crystal & system & theory & remark & result \\
\hline
reaction Ru(Me-amd)2(CO)2* → Ru(CH3NC(CH3)NCH2)(Me-amd)(CO)2* + H* on Ru(0001) precovered with 23.9 B per nm² & 1.59 nm² cell, Me-amd: N,N'-dimethylacetamidinate & r2SCAN+rVV10//rev-vdW-DF2 & the same calculation in rev-vdW-DF2 missed its lab check on clean surfaces' barriers; the saddle has no imaginary mode on a rigid slab; the surface itself rearranges; the search may have missed a lower arrangement of the layer & transition-state energy referenced to the vapour-phase reactant -2.30 eV \\
dissociation of adsorbed N2H4 into adsorbed NH2NH and H on CH2CHCH2-precovered Ir(111) (2.9 CH2CHCH2 per nm²) & slab cell with a surface area of 1.03 nm² & r2SCAN+rVV10//rev-vdW-DF2 & the same calculation in rev-vdW-DF2 missed its lab check on clean surfaces' barriers; any barrier to entering the layer is left out & transition-state energy referenced to the vapour-phase reactant -0.71 eV \\
reaction MoCp(CO)2(NO)* → Mo(cyclo[CCHCHCHCH])(CO)2(NO)* + H* on Mo(110) precovered with 11.4 O per nm² & slab cell with a surface area of 1.75 nm² & rev-vdW-DF2 & this method missed its lab check on clean surfaces' barriers; the layer has a lower arrangement that the search missed; the layer rearranges into a higher form than its reference, and a lower one may exist & transition-state energy referenced to the vapour-phase reactant -1.65 eV; change in transition-state energy from the clean surface, with both energies relative to the gas 2.49 eV \\